Simulation summary

Compound	Symmetry	System	Theory	E_surf [J/m²]
Hf4GaN2 (hafnium gallium nitride)	Cmcm, #63	(023) slab	PBEsol	2.11
TaNa16Rb8Sb7Se32(112) slab	I-42m, #121	-	r2SCAN	0.31
intermetallic CaMgCu4(210) slab	F-43m, #216	-	r2SCAN	1.20
HfZr2N3 (hafnium zirconium nitride)	P-3m1, #164	(10-13) slab	r2SCAN+rVV10	2.23